Computed values

compound & symmetry & case & theory & remark & result \\
\hline
wurtzite AlN & P63mc & interstitial H next to interstitial N, charge +1, spin 1/2, about C1 symmetry, nucleus: Al with 4 N at 1.84 to 1.93 Å, 2.73 Å from the atom with the most spin & DD-PBE0 on HSE06 geometries & - & quadrupole coupling eQVzz/h of ²⁷Al 15.0 MHz; net spin on the atom (in its Voronoi cell) 0.020 electrons \\
α-Al2O3 & R-3c, No. 167 & Hf-for-Al substitution, charge 0, spin 1/2, about C3 symmetry, nucleus: Al with 6 O at 1.84 to 1.97 Å, 3.62 Å from the atom with the most spin, mean of 3 alike & hybrid DFT (HSE06) & - & quadrupole coupling eQVzz/h of ²⁷Al 2.40 MHz; field-gradient asymmetry η 0.61; net spin on the atom (in its Voronoi cell) 0.001 electrons \\
alpha-quartz SiO2 & P3221 & Al on Si's site next to interstitial Cu, charge +1, spin 1/2, about C1 symmetry, nucleus: Al with 4 O at 1.67 to 1.81 Å, part of the defect, 2.73 Å from the atom with the most spin & hybrid DFT (HSE06) & the sign means little, as η is near 1 & quadrupole coupling eQVzz/h of ²⁷Al -14.5 MHz; field-gradient asymmetry η 0.90 \\
alpha-GaN & - & complex of an Al-for-Ga substitution and interstitial N, charge 0, spin 1/2, about C1 symmetry, nucleus: Al with 5 N at 1.85 to 2.15 Å, part of the defect, 1.85 Å from the atom with the most spin & PBEsol on HSE06 geometries & - & quadrupole coupling eQVzz/h of ²⁷Al 9.33 MHz; net spin on the atom (in its Voronoi cell) 0.011 electrons \\